First-principles data

formula & symmetry & system & functional & remark & site energy at 0.9 Å from the fault center toward the cation face (hexagonal stacking) [eV] & segregation energy E$_{seg}$ (negative if favorable) in locally cubic stacking, 1.6 Å from the fault center on the anion-face side [eV] & segregation energy in a cubic-stacked layer 3.5 Å from the fault centre towards the cation face [eV] \\
\hline
SiC & P63mc & O on C's site at the quadruple Shockley stacking fault (4,4) on (0001), 4H polytype, Zhdanov numbers counted towards the Si face, charge 0, relative to its cubic site in the bulk & HSE06 on r²SCAN geometries (VASP) & not checked against measurements; a lower structure may be missing & 0.155 & 0.027 & -0.167 \\